DFT results

Within r2SCAN, Bi2MgO4 (space group C2/m) is found to have a hydrogenic acceptor level depth EA − EV of 81.5 meV, an effective Bohr radius of a hydrogenic acceptor of 3.9 Å, a hydrogenic donor binding energy of 16.9 meV, a hydrogenic donor radius of 17.7 Å and a total (electronic + ionic) dielectric constant ε0 for screening of a point charge of 23.4.
Within r2SCAN+rVV10, ordered SnTe0.25Se0.75 (space group Pm) is found to have a hydrogenic acceptor level depth EA − EV of 6.2 meV, an effective Bohr radius of a hydrogenic acceptor of 33.8 Å, a hydrogenic donor binding energy of 3.3 meV, a hydrogenic donor radius of 64.1 Å and a total (electronic + ionic) dielectric constant ε0 for screening of a point charge of 33.4.
Mg3In2S6 (space group C2/m) was studied in r2SCAN, where its hydrogenic acceptor level depth EA − EV equals 71.3 meV, its effective Bohr radius of a hydrogenic acceptor equals 5.1 Å, its hydrogenic donor binding energy equals 27.5 meV, its hydrogenic donor radius equals 12.9 Å and its total (electronic + ionic) dielectric constant ε0 for screening of a point charge equals 19.7.
InO (indium(II) oxide) (space group I4/mmm) was studied in r2SCAN, where its hydrogenic acceptor level depth EA − EV equals 164.7 meV, its effective Bohr radius of a hydrogenic acceptor equals 3.7 Å, its hydrogenic donor binding energy equals 25.2 meV, its hydrogenic donor radius equals 27.8 Å and its total (electronic + ionic) dielectric constant ε0 for screening of a point charge equals 10.1.
Within r2SCAN+rVV10, Ba2HfS4 (space group I4/mmm) is found to have a hydrogenic acceptor level depth EA − EV of 35.4 meV, an effective Bohr radius of a hydrogenic acceptor of 7.3 Å and a total (electronic + ionic) dielectric constant ε0 for screening of a point charge of 27.2.
CaAl2S4 (calcium thioaluminate) (space group Imma) was studied in r2SCAN, where its hydrogenic acceptor level depth EA − EV equals 140.6 meV, its effective Bohr radius of a hydrogenic acceptor equals 3.8 Å, its hydrogenic donor binding energy equals 23.2 meV, its hydrogenic donor radius equals 23.6 Å and its total (electronic + ionic) dielectric constant ε0 for screening of a point charge equals 13.1.
K2NiF4-type Ba2ZrO4 was studied in r2SCAN+rVV10, where its hydrogenic acceptor level depth EA − EV equals 68.5 meV, its effective Bohr radius of a hydrogenic acceptor equals 3.6 Å and its total (electronic + ionic) dielectric constant ε0 for screening of a point charge equals 31.5.
Within r2SCAN, TiSn2O4 (space group P42/mbc) is found to have a hydrogenic acceptor level depth EA − EV of 6.6 meV, an effective Bohr radius of a hydrogenic acceptor of 19.9 Å, a hydrogenic donor binding energy of 14.0 meV, a hydrogenic donor radius of 10.0 Å and a total (electronic + ionic) dielectric constant ε0 for screening of a point charge of 56.1.
Sb2TeS2 (space group Pnma) was studied in r2SCAN+rVV10, where its hydrogenic acceptor level depth EA − EV equals 2.2 meV, its effective Bohr radius of a hydrogenic acceptor equals 38.2 Å, its hydrogenic donor binding energy equals 1.4 meV, its hydrogenic donor radius equals 66.5 Å and its total (electronic + ionic) dielectric constant ε0 for screening of a point charge equals 91.8.
B1 baria was studied in r2SCAN, where its hydrogenic acceptor level depth EA − EV equals 24.1 meV, its hydrogenic donor binding energy equals 3.66 meV, its hydrogenic donor radius equals 33.5 Å and its total (electronic + ionic) dielectric constant ε0 for screening of a point charge equals 59.6.
anosovite-type tritantalum pentanitride was studied in r2SCAN, where its hydrogenic acceptor level depth EA − EV equals 5.5 meV, its effective Bohr radius of a hydrogenic acceptor equals 32.1 Å, its hydrogenic donor binding energy equals 6.0 meV, its hydrogenic donor radius equals 27.3 Å and its total (electronic + ionic) dielectric constant ε0 for screening of a point charge equals 41.7.
Sr3Al2P4 (space group C2/c) was studied in r2SCAN+rVV10, where its hydrogenic acceptor level depth EA − EV equals 43.7 meV, its effective Bohr radius of a hydrogenic acceptor equals 11.1 Å, its hydrogenic donor binding energy equals 61.1 meV, its hydrogenic donor radius equals 8.2 Å and its total (electronic + ionic) dielectric constant ε0 for screening of a point charge equals 14.5.